Calculated properties

| Crystal | Symmetry | System | Method | Remark | Result |
|---|---|---|---|---|---|
| boron nitride | F-43m | nitrogen vacancy paired with a sulfur-on-nitrogen substitution, charge +1, spin 1/2, about Cs symmetry, nucleus: B with 4 N at 1.55 to 1.57 Å, 2.45 Å from the atom with the most spin, mean of 2 alike | hybrid DFT (HSE06) | a lower, rearranged state exists | ¹¹B quadrupolar coupling constant C_Q 0.26 MHz; η 0.63; spin density integrated over the atom's Voronoi cell 0.009 electrons; net s-electron spin within the atom's projector augmented-wave sphere 0.002 electrons; atomic p spin population ρ_p (PAW sphere) 0.005 electrons |
| hafnium(IV) silicate | I4_1/amd | boron-on-silicon substitution paired with a boron-on-silicon substitution, charge -1, spin 1/2, about C1 symmetry, nucleus: B with 4 O at 1.50 to 1.51 Å, part of the defect, 3.53 Å from the atom with the most spin | hybrid DFT (HSE06) | this charge is never the stable one | ¹¹B quadrupolar coupling constant C_Q -0.20 MHz; spin density integrated over the atom's Voronoi cell 0.000 electrons |
| wurtzite GaN | P63mc | B on Ga's site next to Zn on Ga's site, charge 0, spin 1/2, about C1 symmetry, nucleus: B with 3 N at 1.49 to 1.55 Å, part of the defect, 2.78 Å from the atom with the most spin | r2SCAN on HSE06 geometries | - | ¹¹B quadrupolar coupling constant C_Q 3.57 MHz; spin density integrated over the atom's Voronoi cell -0.004 electrons |
| 4H-carborundum | - | magnesium-on-silicon substitution paired with a boron-on-silicon substitution, 4H polytype, charge -1, spin 1, on the quasi-cubic site of Si and the quasi-cubic site of Si, about C1 symmetry, nucleus: B with 4 C at 1.67 to 1.78 Å, part of the defect, 1.67 Å from the atom with the most spin | DD-PBE0 on HSE06 geometries | the ground state is unsure; the sign means little, as η is near 1 | ¹¹B quadrupolar coupling constant C_Q -0.48 MHz |